Simulation summary

1. Ag7Ge [Fm-3m]: DFT-PBEsol (remark: without LO-TO splitting) highest zone-center phonon frequency 181 cm⁻¹
2. Co2CuSn [Fm-3m]: DFT-PBEsol (remark: without LO-TO splitting) highest zone-center phonon frequency 253 cm⁻¹
3. C5H4N2O3S2 [P-1]: PET-MAD-S 1.6+D3(BJ) (machine-learned potential) (remark: without LO-TO splitting) highest zone-center phonon frequency 3550 cm⁻¹
4. CsHgCl3 [Pm-3m], keeping the CsPbCl3 lattice: DFT-PBEsol (remark: without LO-TO splitting) highest zone-center phonon frequency 111 cm⁻¹
5. AgIn6Bi [P4/mmm]: MACE-MPA-0 (machine-learned potential) (remark: doubtful: it relaxed to a cell whose proportions differ from the given one's by over 8%; without LO-TO splitting) highest zone-center phonon frequency 102 cm⁻¹
6. PdAgGa2 [P4/mmm]: HSE03 (remark: without LO-TO splitting) highest zone-center phonon frequency 177 cm⁻¹
7. Ga8N7Sb [I-42m]: PET-OMat-S (machine-learned potential) (remark: without LO-TO splitting) highest zone-center phonon frequency 589 cm⁻¹
8. CaHgGe [P63mc]: PET-MAD-S 1.6 (machine-learned potential) (remark: without LO-TO splitting) highest zone-center phonon frequency 211 cm⁻¹
9. Ti2FeIr2PdZn2 [P-4m2]: hybrid DFT (HSE06) (remark: without LO-TO splitting) highest zone-center phonon frequency 333 cm⁻¹
10. copper(II) cyanamide [P63/mmc]: PET-OMat-S (machine-learned potential) (remark: without LO-TO splitting) highest zone-center phonon frequency 1935 cm⁻¹
11. La6Co2Pt [P-31m]: DFT-PBEsol (remark: without LO-TO splitting) highest zone-center phonon frequency 151 cm⁻¹
12. Ba4RuAu [C2/m]: hybrid DFT (HSE06) (remark: without LO-TO splitting) highest zone-center phonon frequency 101 cm⁻¹
13. NbTi4Mo5 [P4/mmm]: PET-OMat-S (machine-learned potential) (remark: without LO-TO splitting) highest zone-center phonon frequency 253 cm⁻¹
14. BaCa2Cd [Cmcm]: hybrid DFT (HSE06) (remark: without LO-TO splitting) highest zone-center phonon frequency 155 cm⁻¹
15. CuNi2AuIn2 [Cmmm]: PET-OMat-S (machine-learned potential) (remark: without LO-TO splitting) highest zone-center phonon frequency 242 cm⁻¹
16. Sr3Ca3Pb10 [C2]: PET-OMat-S (machine-learned potential) (remark: without LO-TO splitting) highest zone-center phonon frequency 136 cm⁻¹
17. SrYNaSe3 [Cmcm]: PET-OMAD-S (machine-learned potential) (remark: without LO-TO splitting) highest zone-center phonon frequency 277 cm⁻¹
18. BeAg2PbSe4 [I-4]: MACE-MPA-0 (machine-learned potential) (remark: without LO-TO splitting) highest zone-center phonon frequency 466 cm⁻¹
19. Mn2O3 [R-3], -3% biaxial strain in the (0001) plane: SevenNet-l3i5 (machine-learned potential) (remark: doubtful; without LO-TO splitting) highest zone-center phonon frequency 604 cm⁻¹
20. ZrFeH [Pmma]: SevenNet-l3i5 (machine-learned potential) (remark: without LO-TO splitting) highest zone-center phonon frequency 1306 cm⁻¹
21. Ga2BN3 [Imm2], pressure: 5 GPa: DFT-PBEsol (remark: without LO-TO splitting) highest zone-center phonon frequency 939 cm⁻¹
22. Sr2NiPt3Si4 [P-4m2]: PET-OMat-S (machine-learned potential) (remark: without LO-TO splitting) highest zone-center phonon frequency 318 cm⁻¹
23. Cs3H2F [P-3m1]: DFT-PBEsol (remark: without LO-TO splitting) highest zone-center phonon frequency 724 cm⁻¹
24. Pb3GeO [Pm-3m]: DFT-PBEsol (remark: without LO-TO splitting) highest zone-center phonon frequency 138 cm⁻¹
25. BaSrHg2P2 [P-3m1]: MACE-MPA-0 (machine-learned potential) (remark: without LO-TO splitting) highest zone-center phonon frequency 173 cm⁻¹
26. Mg2La2Sb2As [I4/mmm]: MACE-MPA-0 (machine-learned potential) (remark: without LO-TO splitting) highest zone-center phonon frequency 448 cm⁻¹
27. Y6In3O2 [I4/mmm]: MACE-MPA-0 (machine-learned potential) (remark: without LO-TO splitting) highest zone-center phonon frequency 299 cm⁻¹
28. PbFe4As10O22 [P-1], -0.5% biaxial strain in the (001) plane: rVV10 (remark: not the ground state; without LO-TO splitting) highest zone-center phonon frequency 726 cm⁻¹
29. Ta5Ti3 [Im-3m], on the lattice of Ta5W3: PET-OMat-S (machine-learned potential) (remark: without LO-TO splitting) highest zone-center phonon frequency 210 cm⁻¹
30. Zn7S2Se2Te3 [C2/m]: PET-OMat-S (machine-learned potential) (remark: without LO-TO splitting) highest zone-center phonon frequency 229 cm⁻¹
31. U2Ru3Al [P63/mmc]: DFT (r2SCAN) (remark: without LO-TO splitting) highest zone-center phonon frequency 432 cm⁻¹
32. MgSc2GeO6 [R3]: MACE-MPA-0 (machine-learned potential) (remark: without LO-TO splitting) highest zone-center phonon frequency 632 cm⁻¹